Simulation summary

We ran DFT (r2SCAN) on Zr4FePt (space group I422) and found that its magnetic moment is 0.37 μB per atom.
When Ag1 O6 Sb1 Te1 (space group P-31c) is calculated with DFT (r2SCAN), the density is 6.07 g/cm3, the ΔE vs. competing phases is -28 meV/atom and the cohesive energy (E_coh) is 3.81 eV atom⁻¹.
We ran DFT (r2SCAN) on the (10-11) surface of Na2Sb4O11 (space group R-3c) and found that its surface formation energy is 1.35 J m-2.
When O6 Sb1 Ti1 Tl1 (space group P312) is calculated with DFT (r2SCAN), the electronic part of the relative permittivity at the r²SCAN level is 5.40.
When Dy2 Pb1 Te4 (space group P2/m) is calculated with hybrid DFT (HSE06) (remark: 4f levels left out), the calculated direct band gap is 1.74 eV.
When B2 Co5 Hf2 Mn1 (space group P4/mbm) is calculated with DFT (r2SCAN), the bulk modulus K is 215 GPa.
We ran RPBE on the (114) face of Ni5 Si1 Zn2 (space group I4/mmm) (remark: on (114), next to Ni) and found that its RPBE energy barrier for H₂ dissociation from the molecularly adsorbed state is 0.10 eV, its H₂ dissociation TS energy (RPBE) is -0.02 eV and its final-state energy E_FS for H₂ dissociation (adjacent fragments, RPBE) is -1.22 eV.
When Sn3 Zr5 (space group P6₃/mcm) is calculated with r2SCAN+rVV10, from the optical spectrum, the intraband plasma frequency is 2.50 eV.
We ran DFT (PBEsol) on Pd1 Zn1 Zr6 (space group Pm-3) and found that its ω_ln is 12.4 meV, its clean-limit London penetration depth is 70 nm, its superconducting coherence length in the clean limit is 26 nm, its superconducting gap variation over the Fermi surface is 28 % and its λ × mean-squared phonon energy is 192 meV².
We ran DFT (r2SCAN) on N3 Y4 (space group R-3m) and found that its 300 K resistivity of 8-nm-wide square nanowires from r2SCAN, corrected for spin-orbit interaction where applicable is 42.5 micro-ohm cm, its r2SCAN Drude scattering time τ of electrons at 300 K, including any SOC correction is 20.4 fs, its phonon contribution to the resistivity at 77 K from Ziman's formula with the r2SCAN functional and any spin-orbit coupling (SOC) correction is 2.26 micro-ohm cm, its plasma frequency (r2SCAN, with any SOC correction) is 2.84 eV, its relative increase in electron-phonon resistivity with temperature at 300 K in r²SCAN (spin-orbit correction included, if any) is 0.437 % per K and its ratio of the resistivity along the least conductive direction to that along the most conductive is 6.03.
When the (10-10) face of Ge3 Sb3 Sc10 (space group P-62m) is calculated with DFT (r2SCAN), the work function Φ is 4.21 eV.
We ran r2SCAN's bands fitted to HSE06's (with spin-orbit coupling) on F1 Na3 Te1 (space group Pm-3m) and found that its bandgap of the input band structure (HSE06 with SOC) is 3.24 eV.